First-principles data

Calculations on a neutral Si vacancy (site 1 of 3) in SiO2 (space group C2) (24-atom cell) with PBEsol yield a total spin magnetic moment of the cell of 2 μB and a maximum local spin moment of 0.609 μB. With EAM (force field), we obtain for PdPt (space group P4/nmm) an atomic volume of 14.8 A^3/atom. With B3LYP, we obtain for Li₂H₂SeO₅ (space group P2₁) a theoretical E_g of 6.39 eV. With SCC-DFTB+LJ (tight binding), we obtain for the neutral Hᵢ defect in carbon (space group C2/m) (36-site supercell) a total spin magnetic moment of the cell of 1.013 μB and a maximum local spin moment of 0.878 μB. With PBEsol, we obtain for the (010) ScCu₃In₂O₆ surface (space group C2/m) (slab thickness = 4.9 Å) a surface energy σ of 1.02 J/m2. With PBE, we obtain for the (101̄0) TiCoSi surface (space group P6̄2m) (slab thickness = 20.6 Å) a density of states N(E) averaged over approximately E_F ± 0.2 eV of 0.839 states/eV per atom. Calculations on hexagonal molybdenum ditelluride with r²SCAN yield an electron effective mass m* of 0.49 mₑ. Calculations on N substituting for O (2-fold site) in ZnWO4 (space group P2/c) (1 in 16) with r2SCAN+rVV10 yield a total spin magnetic moment of the cell of 1 μB and a maximum local spin moment of 0.560 μB.